Q: What does RPBE + Boltzmann transport give for CaCu4In (space group F-43m) (remark: the same calculation in r2SCAN missed its lab check)?
A: The phonon contribution to the electrical resistivity at 295 K is 15.2 μΩ cm, the phonon contribution to the electrical resistivity at 373 K is 19.1 μΩ cm and the phonon contribution to the electrical resistivity at 673 K is 34.7 μΩ cm.

Task: estimate the PBEsol + Boltzmann transport with electron-phonon scattering result for B2 LuIr (space group Pm-3m) (remark: the same calculation in r2SCAN missed its lab check; may not be converged).
Answer: phonon contribution to the electrical resistivity at 295 K 3.88 μΩ cm and carrier mean free path of the electrons at 295 K, as the ρλ product over the electron-phonon resistivity 47.1 nm

Q: What does RPBE + Boltzmann transport with electron-phonon scattering give for LaMg3 (space group Fm-3m) (remark: the same calculation in r2SCAN missed its lab check)?
A: The phonon contribution to the electrical resistivity at 295 K is 21.7 μΩ cm and the carrier mean free path of the electrons at 295 K, as the ρλ product over the electron-phonon resistivity is 8.00 nm.

Q: What does r2SCAN + Boltzmann transport give for CaCu5-type LaCu5 (space group P6/mmm) (remark: this method missed its lab check; the phonons aren't converged)?
A: The electron-phonon resistivity at 295 K along [100] is 32.9 μΩ cm, the c-axis phonon-limited resistivity at 295 K is 14.9 μΩ cm and the phonon-limited electrical resistivity at 295 K, averaged over directions is 23.5 μΩ cm.

Q: What does r2SCAN + Boltzmann transport give for half-Heusler MgPdSb (space group F-43m) (remark: this method missed its lab check)?
A: The phonon contribution to the electrical resistivity at 295 K is 10.3 μΩ cm, the phonon contribution to the electrical resistivity at 373 K is 13.1 μΩ cm and the phonon contribution to the electrical resistivity at 673 K is 24.0 μΩ cm.

Q: What does RPBE + Boltzmann transport with electron-phonon scattering give for Au2TiAl (space group Fm-3m) (remark: the same calculation in r2SCAN missed its lab check; the lattice has imaginary phonons at 295 K in one or more functionals)?
A: The phonon contribution to the electrical resistivity at 295 K is 51.4 μΩ cm and the carrier mean free path of the electrons at 295 K, as the ρλ product over the electron-phonon resistivity is 2.57 nm.

Q: What does RPBE + Boltzmann transport give for Au2Be (space group I4/mmm) (remark: the same calculation in r2SCAN missed its lab check)?
A: The electron-phonon resistivity at 295 K along [100] is 9.18 μΩ cm, the c-axis phonon-limited resistivity at 295 K is 9.04 μΩ cm and the phonon-limited electrical resistivity at 295 K, averaged over directions is 9.13 μΩ cm.

Q: What does r2SCAN + Boltzmann transport with electron-phonon scattering give for LaAu (space group Cmcm) (a < c < b) (remark: this method missed its lab check)?
A: The electron-phonon resistivity at 295 K along [100] is 21.8 μΩ cm, the b-axis phonon-limited resistivity at 295 K is 26.6 μΩ cm, the c-axis phonon-limited resistivity at 295 K is 22.6 μΩ cm, the phonon-limited resistivity 3/Tr(σ) at 295 K is 23.5 μΩ cm and the carrier mean free path of the electrons at 295 K, as the ρλ product over the electron-phonon resistivity is 6.98 nm.

Q: What does PBEsol + Boltzmann transport give for NaTl-type LiZn (space group Fd-3m) (remark: the same calculation in r2SCAN missed its lab check)?
A: The phonon contribution to the electrical resistivity at 295 K is 7.07 μΩ cm, the phonon contribution to the electrical resistivity at 373 K is 9.21 μΩ cm and the phonon contribution to the electrical resistivity at 673 K is 17.2 μΩ cm.

Task: estimate the PBEsol + Boltzmann transport result for Heusler ScCu2In (space group Fm-3m) (remark: the same calculation in r2SCAN missed its lab check).
Answer: phonon contribution to the electrical resistivity at 295 K 14.1 μΩ cm, phonon contribution to the electrical resistivity at 373 K 17.9 μΩ cm and phonon contribution to the electrical resistivity at 673 K 32.0 μΩ cm

Task: estimate the RPBE + Boltzmann transport with electron-phonon scattering result for MgIn3 (space group Pm-3m) (remark: the same calculation in r2SCAN missed its lab check).
Answer: phonon contribution to the electrical resistivity at 295 K 9.51 μΩ cm and carrier mean free path of the electrons at 295 K, as the ρλ product over the electron-phonon resistivity 10.3 nm

Task: estimate the r2SCAN + Boltzmann transport with electron-phonon scattering result for tetragonal LaC2 (space group I4/mmm) (remark: this method missed its lab check).
Answer: electron-phonon resistivity at 295 K along [100] 19.7 μΩ cm, c-axis phonon-limited resistivity at 295 K 11.4 μΩ cm, phonon-limited resistivity 3/Tr(σ) at 295 K 15.8 μΩ cm and carrier mean free path of the electrons at 295 K, as the ρλ product over the electron-phonon resistivity 7.88 nm

Task: estimate the RPBE + Boltzmann transport result for NaCl-type SnP (remark: the same calculation in r2SCAN missed its lab check).
Answer: phonon contribution to the electrical resistivity at 295 K 10.8 μΩ cm, phonon contribution to the electrical resistivity at 373 K 13.9 μΩ cm and phonon contribution to the electrical resistivity at 673 K 25.5 μΩ cm

Q: What does r2SCAN + spin-orbit coupling + Boltzmann transport give for Zr4Al3 (space group P6/mmm) (remark: the same calculation in r2SCAN missed its lab check)?
A: The electron-phonon resistivity at 295 K along [100] is 29.9 μΩ cm, the c-axis phonon-limited resistivity at 295 K is 14.8 μΩ cm and the phonon-limited electrical resistivity at 295 K, averaged over directions is 22.3 μΩ cm.

Task: estimate the r2SCAN + Boltzmann transport result for CaCo2Si2 (space group I4/mmm) (remark: this method missed its lab check).
Answer: electron-phonon resistivity at 295 K along [100] 13.9 μΩ cm, c-axis phonon-limited resistivity at 295 K 8.27 μΩ cm and phonon-limited electrical resistivity at 295 K, averaged over directions 11.3 μΩ cm

Task: estimate the r2SCAN + Boltzmann transport with electron-phonon scattering result for CrB-type SrSi (lattice parameters ordered b > a > c) (remark: this method missed its lab check).
Answer: electron-phonon resistivity at 295 K along [100] 49.8 μΩ cm, b-axis phonon-limited resistivity at 295 K 96.8 μΩ cm, c-axis phonon-limited resistivity at 295 K 23.8 μΩ cm, phonon-limited resistivity 3/Tr(σ) at 295 K 41.4 μΩ cm and carrier mean free path of the electrons at 295 K, as the ρλ product over the electron-phonon resistivity 10.3 nm

Task: estimate the RPBE + Boltzmann transport with electron-phonon scattering result for Heusler LuCu2In (space group Fm-3m) (remark: the same calculation in r2SCAN missed its lab check).
Answer: phonon contribution to the electrical resistivity at 295 K 15.0 μΩ cm and carrier mean free path of the electrons at 295 K, as the ρλ product over the electron-phonon resistivity 9.17 nm

Q: What does RPBE + Boltzmann transport give for MnP-type NiSi (remark: the same calculation in r2SCAN missed its lab check)?
A: The electron-phonon resistivity at 295 K along [100] is 9.46 μΩ cm, the b-axis phonon-limited resistivity at 295 K is 10.7 μΩ cm, the c-axis phonon-limited resistivity at 295 K is 10.6 μΩ cm and the phonon-limited electrical resistivity at 295 K, averaged over directions is 10.2 μΩ cm.

Task: estimate the r2SCAN + Boltzmann transport result for Cr3Si-type Mo3Sn (remark: this method missed its lab check).
Answer: phonon contribution to the electrical resistivity at 295 K 17.7 μΩ cm, phonon contribution to the electrical resistivity at 373 K 22.9 μΩ cm and phonon contribution to the electrical resistivity at 673 K 42.5 μΩ cm

Task: estimate the r2SCAN + spin-orbit coupling + Boltzmann transport result for Heusler AgAuZn2 (remark: the same calculation in r2SCAN missed its lab check).
Answer: phonon contribution to the electrical resistivity at 295 K 7.11 μΩ cm, phonon contribution to the electrical resistivity at 373 K 9.03 μΩ cm and phonon contribution to the electrical resistivity at 673 K 16.4 μΩ cm

Task: estimate the PBEsol + Boltzmann transport result for C40 TaSi2 (space group P6222) (remark: the same calculation in r2SCAN missed its lab check).
Answer: electron-phonon resistivity at 295 K along [100] 39.9 μΩ cm, c-axis phonon-limited resistivity at 295 K 22.2 μΩ cm and phonon-limited electrical resistivity at 295 K, averaged over directions 31.6 μΩ cm

Q: What does RPBE + Boltzmann transport with electron-phonon scattering give for NiTe (space group R-3m) (remark: the same calculation in r2SCAN missed its lab check; without dispersion, so weakly bound layers or chains may lie too far apart)?
A: The electron-phonon resistivity at 295 K along [100] is 25.4 μΩ cm, the c-axis phonon-limited resistivity at 295 K is 95.9 μΩ cm, the phonon-limited resistivity 3/Tr(σ) at 295 K is 33.7 μΩ cm and the carrier mean free path of the electrons at 295 K, as the ρλ product over the electron-phonon resistivity is 3.59 nm.

Q: What does PBEsol + Boltzmann transport give for Ca2MgPd2 (space group Immm) (remark: the same calculation in r2SCAN missed its lab check)?
A: The electron-phonon resistivity at 295 K along [100] is 5.69 μΩ cm, the b-axis phonon-limited resistivity at 295 K is 6.69 μΩ cm, the c-axis phonon-limited resistivity at 295 K is 8.24 μΩ cm and the phonon-limited electrical resistivity at 295 K, averaged over directions is 6.72 μΩ cm.

Task: estimate the r2SCAN + spin-orbit coupling + Boltzmann transport result for α-ThSi2-type LaSi2 (remark: the same calculation in r2SCAN missed its lab check).
Answer: electron-phonon resistivity at 295 K along [100] 22.4 μΩ cm, c-axis phonon-limited resistivity at 295 K 24.1 μΩ cm and phonon-limited electrical resistivity at 295 K, averaged over directions 23.0 μΩ cm

Task: estimate the r2SCAN + spin-orbit coupling + Boltzmann transport result for gamma2′-AuCd (remark: the same calculation in r2SCAN missed its lab check).
Answer: electron-phonon resistivity at 295 K along [100] 8.35 μΩ cm, b-axis phonon-limited resistivity at 295 K 10.4 μΩ cm, c-axis phonon-limited resistivity at 295 K 10.2 μΩ cm and phonon-limited electrical resistivity at 295 K, averaged over directions 9.53 μΩ cm

Task: estimate the r2SCAN + spin-orbit coupling + Boltzmann transport result for L12 TaRh3 (remark: the same calculation in r2SCAN missed its lab check).
Answer: phonon contribution to the electrical resistivity at 295 K 8.58 μΩ cm, phonon contribution to the electrical resistivity at 373 K 11.1 μΩ cm and phonon contribution to the electrical resistivity at 673 K 20.8 μΩ cm

Task: estimate the PBEsol + Boltzmann transport result for L12 MgAg3 (space group Pm-3m) (remark: the same calculation in r2SCAN missed its lab check).
Answer: phonon contribution to the electrical resistivity at 295 K 2.96 μΩ cm, phonon contribution to the electrical resistivity at 373 K 3.78 μΩ cm and phonon contribution to the electrical resistivity at 673 K 6.92 μΩ cm

Q: What does r2SCAN + Boltzmann transport with electron-phonon scattering give for LiIrGa2 (space group Fm-3m) (remark: this method missed its lab check)?
A: The phonon contribution to the electrical resistivity at 295 K is 17.5 μΩ cm and the carrier mean free path of the electrons at 295 K, as the ρλ product over the electron-phonon resistivity is 4.72 nm.

Q: What does RPBE + Boltzmann transport give for CrB-type CaSi (space group Cmcm) (remark: the same calculation in r2SCAN missed its lab check)?
A: The electron-phonon resistivity at 295 K along [100] is 39.6 μΩ cm, the b-axis phonon-limited resistivity at 295 K is 63.3 μΩ cm, the c-axis phonon-limited resistivity at 295 K is 23.6 μΩ cm and the phonon-limited electrical resistivity at 295 K, averaged over directions is 36.0 μΩ cm.

Task: estimate the r2SCAN + Boltzmann transport result for C15 Al2Ca (remark: this method missed its lab check).
Answer: phonon contribution to the electrical resistivity at 295 K 9.91 μΩ cm, phonon contribution to the electrical resistivity at 373 K 13.0 μΩ cm and phonon contribution to the electrical resistivity at 673 K 24.9 μΩ cm

Task: estimate the RPBE + Boltzmann transport with electron-phonon scattering result for CsCl-type SrCd (remark: the same calculation in r2SCAN missed its lab check).
Answer: phonon contribution to the electrical resistivity at 295 K 20.0 μΩ cm and carrier mean free path of the electrons at 295 K, as the ρλ product over the electron-phonon resistivity 7.50 nm

Task: estimate the PBEsol + Boltzmann transport with electron-phonon scattering result for L12 Al3Lu (remark: the same calculation in r2SCAN missed its lab check).
Answer: phonon contribution to the electrical resistivity at 295 K 7.38 μΩ cm and carrier mean free path of the electrons at 295 K, as the ρλ product over the electron-phonon resistivity 17.1 nm